Q: What does DFT (r2SCAN) give for HfFe2Al5 in I4/mmm?
A: The avg. Bader charge (Hf) is 0.63 e, the avg. Bader charge (Fe) is -1.23 e and the avg. Bader charge (Al) is 0.37 e.

Task: estimate the r2SCAN+rVV10 result for Rb2Pu2TiS6 in C2/m.
Answer: avg. Bader charge (Rb) 0.82 e, avg. Bader charge (Pu) 1.81 e, avg. Bader charge (Ti) 1.89 e and avg. Bader charge (S) -1.19 e